tetragonal La1 Ru1 Si1 (P4/nmm) by r2SCAN => E_form -0.8 eV per atom